{"compound": "As in place of one Ir atom 1.8 Å below the Ir(100) surface", "method": "RPBE on rescaled rev-vdW-DF2 geometries", "remark": "the same calculation in rev-vdW-DF2 missed its lab check on pure metals; the real surface reconstructs, unlike this one; metastable, as a structure with a displaced host atom lies lower", "As-on-Ir defect formation energy E_f (chemical potentials: gas-phase AsH₃ − 3/2 H₂ for As, elemental solid for Ir) [eV]": 1.00, "segregation energy relative to the equivalent site 3.8 Å below the surface (negative if this site is favored) [eV]": -0.18}
{"compound": "gas-phase reaction [BH2(SMe)]2 → 2 BH2(SMe)", "method": "a collision-limit estimate on r2SCAN-D4//PBE0-D3(BJ)", "remark": "not checked against measurements", "log₁₀ of the upper-bound high-pressure-limit rate coefficient in s⁻¹ at 200 °C": 9.7, "log₁₀ of the upper-bound high-pressure-limit rate coefficient in s⁻¹ at 300 °C": 11.3, "log₁₀ of the upper-bound high-pressure-limit rate coefficient in s⁻¹ at 400 °C": 12.4}
{"compound": "nickel–ruthenium neutral-atom pair in isolation", "system": "lowest-energy state found, with respect to the isolated atoms", "method": "scalar-relativistic PBE0", "remark": "not checked against measurements", "interaction energy at a separation of 0.7 Å [eV]": 549.8, "interaction energy at a separation of 0.8 Å [eV]": 311.6, "interaction energy at a separation of 0.9 Å [eV]": 183.7, "interaction energy at a separation of 1 Å [eV]": 110.5, "interaction energy at a separation of 1.1 Å [eV]": 66.56, "interaction energy at a separation of 1.2 Å [eV]": 39.81}
{"compound": "gas-phase reaction InF3(NH3) → InF3 + NH3", "method": "a collision-limit estimate on r2SCAN-D4//PBE0-D3(BJ)", "remark": "not checked against measurements", "log₁₀ of the upper-bound high-pressure-limit rate coefficient in s⁻¹ at 200 °C": 1.5, "log₁₀ of the upper-bound high-pressure-limit rate coefficient in s⁻¹ at 300 °C": 4.2, "log₁₀ of the upper-bound high-pressure-limit rate coefficient in s⁻¹ at 400 °C": 6.1}
{"compound": "amorphous InGaZnO4 with 6.9 OH per nm²", "system": "surface Zn atom (bonded to H and 3 O; 3.4 Å below the adsorbate-free surface's top heavy atom) beside intact adsorbed SiHCl3, coverage 0.86 per nm²", "method": "PBEsol ΔSCF on r2SCAN+rVV10 geometries", "remark": "its lab check passed, but had no case like this; one small patch, and a learned potential made the glass; the surface is metastable, as it has a lower form; at best metastable, as a reacted form is lower; a bond of the surface opens", "Zn 2p3/2 core-level shift with respect to the substrate line [eV]": 0.23}
{"compound": "gaseous VCl3I", "system": "name: trichloroiodovanadium", "method": "B2GP-PLYP-D3(BJ)//ωB97X-D3(BJ)", "remark": "not checked against measurements; the double hybrid and the other functionals disagree", "vertical ionization energy [eV]": 7.88}
{"compound": "monoclinic (P21/c) HfO2 with Yb on 12.5% of the cation sites and compensating vacancies on 3.12% of the O sites", "system": "stress-free, one quasi-random Hf28Yb4O62 cell", "method": "r2SCAN meta-GGA", "mean static relative permittivity at constant strain": 16.8, "lowest principal clamped static permittivity ε^S": 14.4, "intermediate principal clamped static permittivity ε^S": 17.3, "largest eigenvalue of the static dielectric tensor at fixed strain": 18.8}
{"compound": "amorphous HfO2 with 6.7 OH per nm²", "system": "tetrakis(dimethylamido)hafnium adsorbed on a full inhibitor layer of 3-hexyne (bound by hexyne + H* → C6H11*; 2.5 per nm²), less one molecule per cell,, 1.19 nm² cell", "method": "transition-state theory on optB88-vdW//r2SCAN+rVV10", "remark": "not checked against measurements; one patch of a glass that a learned potential made; with estimated vibrations", "molecular desorption activation energy from the local Arrhenius slope at 250 °C [eV]": 1.20, "lg(k_des/s⁻¹), molecular desorption, T = 150 °C": 4.8, "lg(k_des/s⁻¹), molecular desorption, T = 250 °C": 7.5, "lg(k_des/s⁻¹), molecular desorption, T = 350 °C": 9.4}
{"compound": "CpH/Cu(111)", "method": "r2SCAN+rVV10//rev-vdW-DF2", "remark": "the same calculation in rev-vdW-DF2 missed its lab check on binding energies", "G_ads (harmonic), 10 Pa, 200 °C [eV]": 0.26, "G_ads (harmonic), 10 Pa, 300 °C [eV]": 0.51, "G_ads (harmonic), 10 Pa, 400 °C [eV]": 0.76}
{"compound": "[Fe(OH)₂(H₂O)₄] dissolved in water", "system": "oct., mult. = 5", "method": "ωB97M-V/SMD//B3LYP-D4 with 12 explicit outer waters", "average net IAO charge on all outer waters combined [e]": -0.10}
{"compound": "diamond cubic Si", "space_group": "#227", "system": "substitutional calcium dopant (Ca_Si)", "method": "DD-RSH-CAM", "nearest-neighbour distance d_NN of Ca (neighbour: Si), charge -2 [Å]": 2.74, "off-center displacement of Ca (charge state -2) [Å]": 1.08}
{"compound": "aluminum-doped wurtzite Ga₀.₇₅Sc₀.₂₅N (8.33% of cation sites)", "system": "fully relaxed, single Ga₃₂Sc₁₂Al₄N₄₈ SQS", "method": "DFT (PBEsol)", "remark": "the same calculation in r2SCAN+rVV10 missed its lab check", "ε∞ (E ⊥ c)": 6.03, "ε_∞ parallel to c": 6.23}
{"compound": "CH3CH2C(C)(O)CHCHC adsorbed on Rh(211)", "method": "rev-vdW-DF2", "remark": "this method missed its lab check", "formation energy referenced to gas-phase CH₄, H₂O and H₂ [eV]": 6.01}
{"compound": "non-crystalline In–Ga–Zn oxide with [In]:[Ga]:[Zn] = 1:4:1", "system": "O atom (bonded to 3 In; 3.97 Å from the defect) at an O vacancy holding two H (charge 0; as two H on metals; the missing O was bonded to 3 Ga; nearest metals Ga at 1.8 Å, Ga at 2.0 Å, Ga at 2.4 Å, Ga at 2.8 Å and Zn at 3.2 Å)", "method": "HSE06 on r2SCAN geometries", "remark": "such values missed their lab check; a learned potential made the glass", "¹⁷O quadrupole coupling C_Q (eQV_zz/h) [MHz]": 6.69}
{"compound": "La in place of Hf paired with a vacancy of O at the 180° domain wall on (100) in polar orthorhombic (Pca21) HfO2", "system": "with the tetragonal pattern reversed and the polar layers in register, charge +1, defect at (0, 0, 0) and (0.25, -0.25, -0.25) of the non-polar parent's cell, 3-fold O site, one defect per 51 Å² of wall, wall moving with oxygen crossing the cation plane", "method": "HSE06 on r2SCAN+rVV10 geometries", "remark": "not checked against measurements; the wall slides freely from some places; uncorrected for its images' field, which can attract the wall", "E_a for domain-wall motion past the defect (overall, easy direction) [eV]": 1.179, "overall energy barrier for the domain wall to pass the defect, harder direction [eV]": 1.417}
{"compound": "Ru(0001), with a quarter layer of O in hcp hollows (2×2)", "system": "surface Ru atom (bonded to O and 9 Ru, and to Mo of the adsorbate; 1.2 Å below the adsorbate-free surface's top heavy atom) beside intact adsorbed Mo(NMe2)4, coverage 0.99 per nm²", "method": "r2SCAN on r2SCAN+rVV10 geometries", "remark": "partly dissociated, with a bond stretched by over 18%", "ground-state QTAIM charge of Ru [e]": 0.05, "q_Bader(Ru) with the core hole (hole charge included) [e]": -0.26}
{"compound": "gas-phase dissociative electron attachment e⁻ + PhOMe → C7H7O⁻ (SMILES [CH2]Oc1ccccc1) + H", "system": "parent molecule: anisole", "method": "PBE0-D3(BJ)//ωB97X-D3(BJ)", "remark": "not checked against measurements", "thermochemical threshold at 0 K [eV]": 3.57}
{"compound": "4H-SiC", "system": "complex of a magnesium dopant on a silicon site and a carbon vacancy (Mg_Si–V_C), 4H polytype, charge +1, spin 1/2, on the hexagonal site of Si and the quasi-cubic site of C, about C1 symmetry, nucleus: C with 4 Si at 1.88 to 1.89 Å, 2.91 Å from the atom with the most spin, the highest in isotropic coupling's size of 3 such", "method": "r2SCAN on HSE06 geometries", "remark": "in a test radical the isotropic part was over 25% off the all-electron value", "A_iso(¹³C) [MHz]": 15.4, "¹³C anisotropic hyperfine parameter b (A∥ = a + 2b) [MHz]": 6.19}
{"compound": "outward transport of hydrogen atoms at the Al₃Ta (110) facet terminated by aluminum", "system": "10.0 at./nm² of adsorbed H (7 per simulation cell), weakest-bound atom migrating from the deeper (2.15–5 Å) to the shallower (≤ 2.15 Å) subsurface region, most stable site in each, others as surface spectators", "method": "BEEF-vdW on rescaled rev-vdW-DF2 geometries", "remark": "not checked against measurements; a lower route may have been missed", "overall electronic energy barrier (w/o ZPVE) [eV]": 0.93}
{"compound": "aqueous-phase [BF₄]−", "system": "tetrahedral, spin multiplicity 1", "method": "B3LYP-D4/C-PCM with 12 explicit outer waters", "average boron–fluorine bond length [Å]": 1.410, "number of hydrogen bonds donated to outer-sphere water molecules": 0.00, "no. of H-bonds accepted from outer H₂O": 4}
{"compound": "amorphous Al₂O₃ with 7.2 OH/nm²", "system": "reaction O-H* + Ru(EtCp)2 → O-Ru(EtCp)* + EtCpH (Ru(EtCp)2 = bis(ethylcyclopentadienyl)ruthenium), 1.11 nm² supercell, gas pressure 10 Pa", "method": "transition-state theory on r2SCAN+rVV10", "remark": "this method missed its lab check on sticking probabilities; one patch of a glass that a learned potential made; the slab has a lower form", "lg(k_rev/s⁻¹), T = 250 °C": 8.6, "log10 of the reaction probability at 250 °C": -15.4}
{"compound": "PdP₂", "space_group": "#15", "method": "rev-vdW-DF2", "remark": "not checked against measurements; counts from a falsely ferromagnetic state of an element", "ΔG_f at T = 200 °C (harmonic, reference states: solid Pd, black P) [eV atom⁻¹]": -0.427, "ΔG_f at T = 300 °C (harmonic, reference states: solid Pd, black P) [eV atom⁻¹]": -0.422, "ΔG_f at T = 400 °C (harmonic, reference states: solid Pd, black P) [eV atom⁻¹]": -0.418}
{"compound": "HfZrO₄", "space_group": "#7", "system": "complex of an oxygen vacancy and hydrogen at an interstitial site (V_O–Hᵢ), polar o-phase, (001) planes stacked Hf/Zr/Hf/Zr, q = -3, O site with 2 × d(Zr–O) of 2.04–2.16 Å and 1 × d(Hf–O) of 2.13 Å", "method": "r2SCAN meta-GGA", "O Bader charge (mean of 2 atoms, 4.3 Å from defect centre) [e]": -1.33}
{"compound": "clean c-TaN(100) with a distorted structure", "system": "Cl atom (bonded to Hf, and to Ta of the surface; one of 4 alike) of intact adsorbed HfCl4, adsorbate coverage of 0.65 per nm²", "method": "r2SCAN on r2SCAN+rVV10 geometries", "remark": "the thin slab distorts; the surface is metastable, as it has a lower form", "ground-state QTAIM charge of Cl [e]": -0.68, "q_Bader(Cl) with the core hole (hole charge included) [e]": -0.05, "Bader electrons gained by the adsorbate upon core-hole creation (overestimates the charge transfer)": 0.59, "difference between the highest and lowest initial-state Cl 2p3/2 shifts of like atoms [eV]": 0.13}
{"compound": "a 2-atom Ti cluster on monolayer MoS2", "system": "unreacted with the surface", "method": "r2SCAN+rVV10", "remark": "this method missed its lab check; rests on an intact structure that is metastable against reacting with the surface", "energy of the heaped or upright form less the flat-lying form [eV]": 1.96}
{"compound": "Ru on Ti's site in amorphous Ti42C17N41", "system": "mean over sites", "method": "RPBE on r2SCAN geometries", "remark": "not checked against measurements; a learned potential made the glass; sites were chosen for an easy hop of the host's atom", "solute–vacancy binding energy for an adjacent Ti vacancy (positive = attraction) [eV]": 0.08, "vacancy exchange barrier with a neighboring Ti vacancy [eV]": 1.12, "activation energy of the vacancy hop relative to that of Ti itself (difference in barriers minus vacancy binding) [eV]": -0.29}
{"compound": "bare TiN(100)", "system": "reaction MoCl5 → MoCl4* + Cl* at a full inhibitor layer of benzotriazole (bound by benzotriazole → C6H4N3* + ½ H2; 5.0 per nm²), less one molecule per cell,, 1.78 nm² cell, gas at 10 Pa", "method": "transition-state theory on rev-vdW-DF2//r2SCAN+rVV10", "remark": "not checked against measurements; from a constrained structure, not a true saddle; its electronic state is in doubt; the adsorbed precursor is ionized, so this holds only at about one per cell; the rate leaves out the wait in a deeper state, so may be far too fast; the top may be a constrained point on the way into the layer; with estimated vibrations", "log10 of the first-order rate constant for reaction of the adsorbed species, in s⁻¹, at 400 °C": -0.7}
{"compound": "reaction H2* → 2 H* on Si-terminated tetragonal MoSi2(112) precovered with 12.1 Si per nm²", "system": "in-plane cell area 1.24 nm²", "method": "r2SCAN+rVV10//rev-vdW-DF2", "remark": "not checked against measurements; the surface itself rearranges; the layer rearranges into a lower form than its reference", "surface reaction energy ΔE, each adsorbate in its own cell [eV]": -1.58}
{"compound": "wurtzite ZnO", "space_group": "#186", "system": "complex of a nitrogen dopant on an oxygen site and a nitrogen dopant on an oxygen site (N_O–N_O), lowest-energy configuration for each charge state", "method": "r2SCAN meta-GGA", "remark": "not checked against measurements", "relaxation volume ΔV_rel of the -1 charge state, Fermi energy at the valence band edge [Å^3]": -0.1, "relaxation volume of the defect with charge -1, electron chemical potential at the CBM [Å^3]": -1.8, "strain derivative of the defect formation energy, dE_f/dε, for biaxial tension in the (001) plane, q = -1, E_F at the VBM [meV/%]": -10, "minimum ∂E_form/∂ε over orientations, uniaxial tension along [100] with lateral relaxation, charge state -1, Fermi level at E_v [meV/%]": -9, "maximum strain derivative of the defect formation energy over orientations, uniaxial tension along [100], charge state -1, Fermi level at the VBM [meV/%]": 1}
{"compound": "gas-phase EI fragmentation pathway SiI₄ + e⁻ → SiI₃ + I⁺ + 2e⁻", "method": "ωB97M-V//ωB97X-D3(BJ)", "remark": "not checked against measurements", "thermochemical threshold at 0 K [eV]": 13.10}
{"compound": "gas-phase reaction LaCp2(SH) → LaCp2 + SH", "method": "PBE0-D3(BJ)", "remark": "not checked against measurements", "ΔH_diss(298 K) of the bond [kJ/mol]": 388.8, "reaction entropy at 298 K and 1 bar [J/(mol K)]": 123}
{"compound": "reaction Mo((CH3)3CN)2Cl2* + H* → Mo((CH3)3CN)2Cl* + HCl* on Mo(110)", "method": "harmonic transition-state theory on rev-vdW-DF2", "remark": "this method missed its lab check on barriers; probably too high; only an estimate, as no saddle converged", "lg(k_f/s⁻¹) at 200 °C, site-normalised, unit coverages": -10.0, "lg(k_f/s⁻¹) at 300 °C, site-normalised, unit coverages": -5.8, "lg(k_f/s⁻¹) at 400 °C, site-normalised, unit coverages": -2.8, "log10 of the reverse reaction rate per site in s⁻¹ at unit coverages and 300 °C": 12.7}